First-principles data

Within GGA-PBEsol, a superlattice of alternating (001) layers of rock-salt MgO and CaO (2 and 2 cation planes in turn, stress-free, space group P4/nmm, pseudocubic axes a ≤ b, single domain at 0 K and fixed strain) (remark: not checked against measurements; r2SCAN+rVV10 misses the rise in permittivity seen in real (Be,Mg)O films) is found to have a mean static permittivity of 30.0, a static permittivity normal to the layers of 11.6, a static permittivity along a of 39.2, a static permittivity along b of 39.2 and a static permittivity along c of 11.6. Within GGA-PBEsol, a substitutional vanadium atom in hcp cobalt (P63/mmc, #194) (remark: the same calculation in RPBE missed its lab check) is found to have a lowest principal value of the elastic dipole (positive if it expands the crystal) of 0.2 eV, a middle principal value of the elastic dipole (positive if it expands the crystal) of 1.3 eV and a highest principal value of the elastic dipole (positive if it expands the crystal) of 1.3 eV. zinc blende GaN doped with 41.7% Sc on the cation sites (stress-free, one quasi-random Ga28Sc20N48 cell) was studied in GGA-PBEsol (remark: not checked against measurements), where its energy relative to the wurtzite phase equals 49.9 meV per formula unit. outward diffusion of H at the Al/Ir-terminated IrAl(110) surface (2.0 H atoms/nm², from its most stable site 2.15 to 4.3 Å deep to that up to 2.15 Å deep, no tunneling) was studied in rev-vdW-DF2 + harmonic transition-state theory (remark: not checked against measurements), where its log10 of the rate constant in s⁻¹ (200 °C) equals 9.8, its log10 of the rate constant in s⁻¹ (300 °C) equals 10.4 and its log10 of the rate constant in s⁻¹ (400 °C) equals 10.8. Within ωB97M-V//ωB97X-D3(BJ), the gas-phase dissociative electron attachment e⁻ + GeH3(tBu) → GeH2(tBu)⁻ + H (remark: not checked against measurements) is found to have a thermochemical threshold energy at 0 K of 1.98 eV. Within r2SCAN+rVV10, bis(cyclopentadienyl)dihydridomolybdenum adsorbed on a full inhibitor layer of (dimethylamino)trimethylsilane (bound by SiMe3(NMe2) + H* → SiC3H9* + C2H7N; 2.8 per nm²) on amorphous SiO2 with 4.1 OH per nm² (1.45 nm² cell) (remark: not checked against measurements; one patch of a glass that a learned potential made; the slab has a lower form) is found to have a molecular adsorption energy (negative if bound) of -0.59 eV. gaseous Te(NH2)(NEtMe) (name: amido(ethylmethylamido)tellurium) was studied in ωB97M-V without VV10//ωB97X-D3(BJ) (remark: not checked against measurements), where its mean static electronic polarizability equals 14.4 Å³. Within rev-vdW-DF2, CH3C(CH)(CH3)N adsorbed on the Si-terminated (10-11) surface of hexagonal MoSi2 (remark: this method missed its lab check) is found to have a formation energy (against CH4(g), NH3(g) and H2(g)) of 2.50 eV. Within optB88-vdW//rev-vdW-DF2, the reaction Ru(Me-amd)(CO)2* → Ru(CO)2* + Me-amd* on Ru/Si-terminated CsCl-type RuSi(110) (Me-amd: N,N'-dimethylacetamidinate) (remark: the same calculation in rev-vdW-DF2 missed its lab check; the saddle has no imaginary mode on a rigid slab; the surface itself rearranges) is found to have an activation barrier from the adsorbed reactant of 0.42 eV. Within transition-state theory on r2SCAN+rVV10 (no better than guessing on published processes), the initial uptake of (cyclopentadienyl)tris(dimethylamido)hafnium after the inhibitor (dimethylamino)trimethylsilane (100 Pa; a layer with a one-molecule gap in each cell wherever it stays) on bare W(110) vs. a-SiO2 (4.1 OH/nm²) (precursor at 10 Pa) (remark: this method missed its lab check on sticking probabilities; first steps on ideal surfaces, not a film's selectivity; one patch of a glass that a learned potential made; the slab has a lower form; this approach missed its lab check on selectivity; uptake on SiO2 is rough; uptake on W(110) may be too high) is found to have a log10 of the uptake rate on W(110) over that on SiO2 (150 °C) of 1.5 and a log10 of the uptake rate on W(110) over that on SiO2 (250 °C) of 2.7. Within ωB97M-V//ωB97X-D3(BJ), the gas-phase dissociation HfCpMe3⁺ → HfMe3⁺ + Cp (remark: not checked against measurements) is found to have a dissociation energy at 0 K of 2.58 eV. Within rev-vdW-DF2, an ordered monolayer of the carboxylic acid C7H6O2 (R-COOH → RCOO* + H*, R = phenyl, H* on a surface anion) on unmodified ZrO2(-111) in the monoclinic phase (2.25 molecules per nm², 1 per cell) (remark: this kind of calculation missed its lab check; such tilts were far too large) is found to have a tilt of the tails from the surface normal of 62 degrees. Within HSE06+rVV10 on r2SCAN+rVV10 geometries, single Co adatom on a free-standing pristine 1H-WSe2 monolayer (where it lands, in a periodic sheet of 81 atoms) is found to have a highest filled level relative to the vacuum (on the atom's side) of -4.51 eV and a lowest empty level relative to the vacuum (on the atom's side) of -3.38 eV. Within ωB97M-V//r2SCAN+rVV10, Ti(NMe2)4 adsorbed on bare anatase TiO2(101) (coverage 0.52 per nm², intact) (remark: not checked against measurements; partly dissociated, with a bond stretched by over 18%; at best metastable, as a reacted form is lower in r2SCAN+rVV10) is found to have an adsorption energy (negative if bound) of -2.10 eV. Within r2SCAN molecular dynamics, a recoiling N atom in Si3N4 (β-Si3N4 structure, off the threefold axes, bonded to 3 Si, 182-atom cell at 0 K, kicked along [-0.17 0.03 0.14 1], 56° from pointing at a bonded neighbour, on a line that passes 1.4 Å from the Si atom 1.0 Å ahead, one trajectory after a recoil of 20.6 eV) is found to have a distance of the struck atom from its site (at 26.14 fs) of 3.05 Å, a distance of the struck atom from its site (at 39.57 fs) of 3.83 Å, a distance of the struck atom from its site (at 59.74 fs) of 4.60 Å, a distance of the struck atom from its site (at 87.72 fs) of 4.78 Å, a distance of the struck atom from its site (at 129.63 fs) of 4.71 Å and a distance of the struck atom from its site (at 195.42 fs) of 4.17 Å. Within LAK on r2SCAN geometries, an O atom (bonded to 1 In, 1 Ga and 1 Zn; 3.97 Å from the defect) at an O vacancy (charge 0; the missing O was bonded to 3 In and 1 Ga; nearest metals In at 2.2 Å, Ga at 2.2 Å, In at 2.4 Å, In at 2.8 Å and In at 3.0 Å) in InGaZnO4 (amorphous, low density, 5.53 g/cm³) (remark: such values missed their lab check; a learned potential made the glass) is found to have a quadrupole coupling C_Q of ¹⁷O of 4.23 MHz. the product complex for the gas-phase silylation reaction Hf(CH3O)4 + Si2H6 → Hf(CH3O)3(SiH3) + SiH3OCH3 (singlet) was studied in ωB97X-D3(BJ), where its Si-O distance (bond that the reaction forms) equals 1.75 Å and its Si-O Mayer bond order (bond that the reaction forms) equals 0.76. Within DFT-LDA, a 4-layer stack of BN in Ab Bc Cb Bc stacking (sites lettered from the bottom, anions in capitals) (remark: not checked against measurements; the LDA lacks long-range dispersion) is found to have an interlayer binding energy (per interface) of 10.11 meV/Å². A Zn atom (bonded to 4 O; 4.00 Å from the defect) at interstitial H (charge -1; as H on metal; nearest metals In at 1.9 Å, In at 1.9 Å, In at 3.1 Å, Zn at 3.1 Å and Zn at 3.2 Å) in amorphous In-Zn oxide (In:Zn = 1:2) was studied in r²SCAN (remark: not checked against measurements; a learned potential made the glass; usually not the lowest form at this charge; without the cell's charged background, about 0.2 eV higher per unit of positive charge; with the core hole its sign may differ), where its initial-state Zn 1s binding-energy shift (relative to its element's mean in the defect-free film) equals 0.30 eV and its initial-state Zn 1s binding-energy shift (relative to the same atom without the defect) equals 0.12 eV. Within r2SCAN+rVV10, Pca2₁ ZrO2 with 6.25% Al on cation sites, compensated by vacancies on 1.56% of O sites (clamped to the polar phase's (001) plane at +3% biaxial strain, in its own lowest orientation, one quasi-random Zr30Al2O63 cell) is found to have a volume per cation site of 34.83 Å³ and a mean in-plane stress (positive if tensile) of 7.8 GPa. the reaction MoCp(CO)2(NO)(g) + 3/2 N2H4(g) → Mo(s) + 4 HCN(g) + 3 CO(g) + 7/2 H2(g) was studied in RPBE//rev-vdW-DF2 (remark: this method missed its lab check, putting depositions too far uphill), where its electronic reaction energy equals 5.45 eV, its reaction free energy with each gas at 1 bar (200 °C) equals -1.27 eV, its reaction free energy with each gas at 1 bar (300 °C) equals -2.42 eV and its reaction free energy with each gas at 1 bar (400 °C) equals -3.58 eV. Within r2SCAN+rVV10, AlN (wurtzite), Ga content 66.7% of cation sites (stress-free, one quasi-random Ga32Al16N48 cell, single domain) (remark: this method missed its lab check) is found to have a piezoelectric constant d33 of 3.2 pm/V, a piezoelectric constant d31 of -1.6 pm/V, a piezoelectric constant d15 of -3.2 pm/V and a piezoelectric constant d33,f of a clamped film (along c) of 2.38 pm/V. Within r²SCAN, a Ga atom (bonded to 4 O at 1.83 to 1.91 Å) (the lower in coupling of 2 such) in amorphous GaZnO_x (Ga/Zn = 2/1) (defect-free, quenched sample 2) (remark: such values missed their lab check; a learned potential made the glass) is found to have a quadrupole coupling C_Q of ⁷¹Ga of -21.0 MHz and a field-gradient asymmetry η of 0.19. The reaction SiH2(g) → SiH2* (addition to dangling bonds; the Si atom bridges the two sites) at the two atoms of one dimer (bare Ge and bare Ge) on otherwise H-covered Ge(001)-2×1 (2.56 nm² cell) was studied in rev-vdW-DF2//r2SCAN+rVV10 (remark: not checked against measurements; a structure isn't fully relaxed), where its reaction energy (from the separated reactants to the product) equals -2.76 eV. Within PBE0-D3(BJ)//ωB97X-D3(BJ), the gas-phase ion-pair dissociation e⁻ + GeHF2 → GeHF⁺ + F⁻ + e⁻ (remark: not checked against measurements) is found to have a thermochemical threshold energy at 0 K of 10.26 eV. An O atom (neighbours Ga at 1.84 Å (which has 4 O), Zn at 1.95 Å (4 O), Zn at 1.95 Å (4 O), Zn at 2.41 Å (4 O); 2.58 Å from the defect) at an O vacancy holding one H (charge +1; as H on metal; the missing O was bonded to 1 In and 2 Zn; nearest metals Zn at 1.8 Å, Zn at 1.9 Å, In at 2.8 Å, Zn at 2.8 Å and Zn at 3.3 Å) in non-crystalline In–Ga–Zn oxide with [In]:[Ga]:[Zn] = 1:1:2 was studied in r²SCAN (remark: not checked against measurements; a learned potential made the glass; without the cell's charged background, about 0.2 eV higher per unit of positive charge; with the core hole its sign may differ), where its initial-state O 1s binding-energy shift (relative to its element's mean in the defect-free film) equals 0.53 eV and its initial-state O 1s binding-energy shift (relative to the same atom without the defect) equals 0.60 eV. Within PBEsol (partly with r2SCAN force constants) + T-matrix and Boltzmann transport, Zr substituting for C in 3C-silicon carbide (neutral, Zr relaxed off the site, like an interstitial beside a vacancy) (remark: the same calculation in r2SCAN missed its lab check; may not be converged in the phonon mesh; rough, as it's largely extrapolated to long waves; from a small supercell, whose images affect the defect strongly) is found to have a lattice thermal conductivity at 300 K (1e21 defects/cm³) of 41.3 W/(m K). Within PBE0-D3(BJ)//ωB97X-D3(BJ), gaseous GaF2(NH2) (name: amidodifluorogallium) (remark: not checked against measurements) is found to have an adiabatic ionization energy of 10.20 eV, an adiabatic electron affinity of 1.00 eV and an anion vertical detachment energy of 2.11 eV. Within PBEsol ΔSCF on r2SCAN+rVV10 geometries, a Si atom (in C3H9Si; bonded to 3 C, and to O of the surface) of reacted SiMe3Cl (split into C3H9Si (on O) and Cl (on Hf)) on fluorine-terminated m-HfO2(001) with a bridging F density of 7.6 nm⁻² (coverage 0.95 per nm²) (remark: its lab check passed, but had no case like this; one of several forms of this termination; the surface is metastable, as it has a lower form; other products may be lower) is found to have a core-level Si 2p3/2 binding energy (from the vacuum level of the adsorbate-free surface, calibrated to one measured line) of 106.33 eV. Within TASK on r2SCAN geometries, SiGe (F-43m) with P on 3.7% of the Si sites (8.7×10²⁰ cm⁻³) (ordered alloy, periodic array of neutral dopants, at the undoped r2SCAN lattice, no spin-orbit coupling) (remark: not checked against measurements) is found to have a shift of the valence band edge on doping (aligned at the host's cores) of -0.064 eV, a spectral weight kept by the valence band edge of 98 %, a share of the valence band edge on P of 1.5 %, a shift of the conduction band edge on doping (aligned at the host's cores) of -0.074 eV, a spectral weight kept by the conduction band edge of 97 % and a share of the conduction band edge on P of 4.1 %. Within DFT-LDA, GaN (wurtzite), Ca content 16.7% and Hf content 16.7% of cation sites (stress-free, one quasi-random Ga32Ca8Hf8N48 cell, single domain) (remark: not checked against measurements) is found to have a piezoelectric constant e33 of 1.51 C/m², a piezoelectric constant e31 of -0.60 C/m², a piezoelectric constant e15 of -0.32 C/m² and a piezoelectric constant e31,f of a clamped film of -1.40 C/m². the gas-phase dissociative electron attachment e⁻ + TaF5(NH3) → TaF4(NH3)⁻ (as loosely held pieces) + F was studied in r2SCAN-D4//ωB97X-D3(BJ) (remark: not checked against measurements), where its thermochemical threshold energy at 0 K equals 5.50 eV.